## Ta on free-standing pristine 1L h-BN under +2% biaxial strain (tensile), adsorption site, 72-atom periodic sheet
r2SCAN+rVV10 results
top filled electronic level, measured from the vacuum level on the side where the atom sits: -4.02 eV
LUMO energy referenced to vacuum at the atom-bearing face: -2.60 eV

## lone calcium atom on a free-standing one-layer 1T-SnS<sub>2</sub> membrane with two S vacancies, one in each face and as near each other as possible, adsorption site, 46-atom periodic sheet
HSE06+rVV10 on r2SCAN+rVV10 geometries results
top filled electronic level, measured from the vacuum level on the side where the atom sits: -5.15 eV
LUMO energy referenced to vacuum at the atom-bearing face: -3.75 eV

## one Ca atom on free-standing monolayer 1H-WS2 with O in place of one S of the upper face, where it lands from above, in a periodic sheet of 81 atoms
r2SCAN+rVV10 results
remark: the spin state depends on the k-mesh
top filled electronic level, measured from the vacuum level on the side where the atom sits: -3.65 eV
LUMO energy referenced to vacuum at the atom-bearing face: -3.57 eV

## one Re atom on free-standing monolayer h-BN with a Stone-Wales defect, where it lands from above, in a periodic sheet of 72 atoms
r2SCAN+rVV10 results
top filled electronic level, measured from the vacuum level on the side where the atom sits: -4.33 eV
LUMO energy referenced to vacuum at the atom-bearing face: -2.72 eV

## one Ga atom on free-standing monolayer 1H-MoS2 with Re in place of one Mo, where it lands, in a periodic sheet of 81 atoms
HSE06+rVV10 on r2SCAN+rVV10 geometries results
top filled electronic level, measured from the vacuum level on the side where the atom sits: -4.78 eV
LUMO energy referenced to vacuum at the atom-bearing face: -3.99 eV

## one Re atom on a free-standing 1H-WSe<sub>2</sub> sheet missing one complete WSe_6 trigonal prism, adsorption site, 74-atom periodic sheet
HSE06+rVV10 on r2SCAN+rVV10 geometries results
top filled electronic level, measured from the vacuum level on the side where the atom sits: -5.63 eV
LUMO energy referenced to vacuum at the atom-bearing face: -4.78 eV

## Y adatom on a free-standing 1H-MoSe<sub>2</sub> monolayer with two neighbouring V_Se2 column vacancies, top and bottom Se missing in each, adsorption site, 77-atom periodic sheet
HSE06+rVV10 on r2SCAN+rVV10 geometries results
top filled electronic level, measured from the vacuum level on the side where the atom sits: -5.03 eV
LUMO energy referenced to vacuum at the atom-bearing face: -3.92 eV

## one V atom on suspended single-layer 1H-MoSe<sub>2</sub> with a vacancy cluster of one Mo plus three nearest-neighbour Se atoms, cut from the top face, as adsorbed, incident from above, supercell with 77 atoms in the sheet
r2SCAN+rVV10 results
top filled electronic level, measured from the vacuum level on the side where the atom sits: -5.38 eV
LUMO energy referenced to vacuum at the atom-bearing face: -4.82 eV

## one Zr atom on a free-standing 1H-WS<sub>2</sub> sheet missing one complete WS_6 trigonal prism, adsorption site, 74-atom periodic sheet
r2SCAN+rVV10 results
top filled electronic level, measured from the vacuum level on the side where the atom sits: -5.56 eV
LUMO energy referenced to vacuum at the atom-bearing face: -5.26 eV

## lone zirconium atom on a free-standing one-layer GaS membrane with one missing S atom in the top face, as adsorbed, incident from above, supercell with 63 atoms in the sheet
r2SCAN+rVV10 results
top filled electronic level, measured from the vacuum level on the side where the atom sits: -5.15 eV
LUMO energy referenced to vacuum at the atom-bearing face: -3.96 eV

## single In atom on unsupported pristine trigonal-prismatic (1H) monolayer MoS<sub>2</sub> at 2% equibiaxial tensile strain, adsorption site, 81-atom periodic sheet
r2SCAN+rVV10 results
remark: the spin state depends on the k-mesh
top filled electronic level, measured from the vacuum level on the side where the atom sits: -4.36 eV
LUMO energy referenced to vacuum at the atom-bearing face: -4.28 eV